Calculated properties

* β-Si3N4(0001) with mixed OH/NH termination (6.0 and 6.0 groups per nm², respectively), tris(acetylacetonato)ruthenium adsorbed, A = 1.50 nm², P = 10 Pa: transition-state theory on HSE06-D3(BJ)//r2SCAN+rVV10 (remark: not checked against measurements; a lower, reacted state exists; the slab has a lower form) log10 of the equilibrium fractional coverage of the molecular (non-dissociated) precursor state at 250 °C, ignoring its reactions -6.8
* amorphous SiO2 with 4.1 OH per nm², MoCl5 adsorbed on a full inhibitor layer of methanesulfonic acid (bound by MeSO3H + OH* → CH3SO3* + H2O; 3.4 per nm²), less one molecule per cell,, 1.45 nm² cell, gas at 10 Pa: transition-state theory on optB88-vdW//r2SCAN+rVV10 (remark: not checked against measurements; one patch of a glass that a learned potential made; the slab has a lower form; with estimated vibrations) log10 of the equilibrium fractional coverage of the molecular (non-dissociated) precursor state at 400 °C, ignoring its reactions -6.5
* bare W(110), tetrakis(tert-butoxo)hafnium adsorbed on a full inhibitor layer of bis(dimethylamino)dimethylsilane (bound by SiMe2(NMe2)2 → SiC4H12N* + C2H6N*; 1.3 per nm²), less one molecule per cell,, 1.48 nm² cell, gas at 10 Pa: transition-state theory on optB88-vdW//r2SCAN+rVV10 (remark: not checked against measurements; crowded by its periodic images; with estimated vibrations) log10 of the equilibrium fractional coverage of the molecular (non-dissociated) precursor state at 250 °C, ignoring its reactions -8.5